Compound & Case & Theory & Remark & Shortest bond length O-Al [Å] & Longest bond length O-Al [Å] \\
\hline
clean α-Al2O3(0001) surface & surface O atom (bonded to 5 Al; 2.2 Å below the adsorbate-free surface's top heavy atom) beside the adsorbed product of the step CCTBA → CO* + C11H10Co2O5* (CCTBA dissociates at its Co-C bond), coverage 0.73 × 10¹⁴ cm⁻² & r2SCAN+rVV10 & the product may have lower forms & 1.88 & 2.16 \\